First-principles data

crystal; symmetry; case; method; remark; result
baddeleyite (zirconium dioxide); -; F_O center, charge +1, on the O site with 3 Zr at 2.05 to 2.16 Å, atom: O with 4 Zr at 2.12 to 2.30 Å, 4.3 Å from the defect; PBEsol ΔSCF on r2SCAN geometries; such values missed their lab check; "O 1s BE shift referenced to the same crystallographic site in the pristine host 0.39 eV; O 1s BE shift referenced to the mean over O sites in the pristine host 0.61 eV"
interstitial hydrogen in low-density amorphous InGaZnO4 (4.75 g/cm³); -; structure 7, 168 atoms per cell; r2SCAN + transition-state theory; "a learned potential made the glass; not checked against measurements"; "kinetic isotope effect for diffusion, DH/DD, at 100 °C 3.4; kinetic isotope effect for diffusion, DH/DD, at 200 °C 2.6; kinetic isotope effect for diffusion, DH/DD, at 300 °C 2.3; kinetic isotope effect for diffusion, DH/DD, at 400 °C 2.1"
C (carbon); Fd-3m; Sb_C center, charge-neutral paramagnetic centers with 1 unpaired electron, N_def = 1×10^20 cm^-3; r2SCAN + T-matrix and Boltzmann transport; "this method missed its lab check; leaves out scattering by the defect's spin or reorientation; rough, as its electronic state depends on the k-points; the force constants are rough; sensitive to a small gap between the defect's levels"; "average defect scattering rate of 4 THz phonons from mass contrast alone 6.7 ns⁻¹; average defect scattering rate of 6 THz phonons from mass contrast alone 130 ns⁻¹; average defect scattering rate of 8 THz phonons from mass contrast alone 890 ns⁻¹; average defect scattering rate of 12 THz phonons from mass contrast alone 100 ns⁻¹; average defect scattering rate of 16 THz phonons from mass contrast alone 60 ns⁻¹; average defect scattering rate of 24 THz phonons from mass contrast alone 76 ns⁻¹"
reaction Ru(acac)2(CO)2* + O* → Ru(CH3C(O)CHC(CH2)O)(acac)(CO)2* + OH* on Ru(0001); -; acac: acetylacetonate; harmonic transition-state theory on rev-vdW-DF2; this method missed its lab check on barriers; "log10 of the forward rate coefficient in s⁻¹ per surface site at 200 °C, for unit coverages of the reactants 1.2; log10 of the forward rate coefficient in s⁻¹ per surface site at 300 °C, for unit coverages of the reactants 3.2; log10 of the forward rate coefficient in s⁻¹ per surface site at 400 °C, for unit coverages of the reactants 4.7; base-10 logarithm of the per-site reverse rate constant in s⁻¹ at 300 °C and unit coverages -5.2"
w-aluminum nitride; -; Sb_Al center, zero net charge; PBEsol; -; "Sb self-force constant along the softest principal axis 16.9 eV/Å²; intermediate principal value of the onsite force-constant tensor Φii of the antimony atom 17.7 eV/Å²; largest eigenvalue of the on-site force-constant matrix of Sb 17.7 eV/Å²"
wurtzite zinc(II) oxide; -; C_O center; HSE06; -; "nearest-neighbour distance dNN of C (neighbour: Zn), charge -1 1.95 angstrom; C dopant offset from the lattice site at q = -1 0.03 angstrom"
reaction Mo(N(CH3)2)4(NH2)* → Mo(HN(CH3)2)(N(CH3)2)3(NH)* on Mo/N-terminated β-Mo2N(001); -; -; harmonic transition-state theory on r2SCAN+rVV10//rev-vdW-DF2; "the same calculation in rev-vdW-DF2 missed its lab check on barriers; may include the slab's own magnetism"; "log10(k1/s⁻¹), forward step, T = 200 °C 0.8; log10(k1/s⁻¹), forward step, T = 300 °C 2.8; log10(k1/s⁻¹), forward step, T = 400 °C 4.2; log10 of the reverse rate constant in s⁻¹ at 300 °C 3.4"
c-indium(III) oxide; -; Sr_In center, at the 8a Wyckoff position with 6 O nearest neighbours, average distance 2.18 Å; r2SCAN with HSE06 band edges + a polaron self-interaction correction; "such peaks were too low in GaN; this method missed its lab check on levels"; PL band maximum ħω_max for radiative capture of a CBM electron in charge state 0 0.81 eV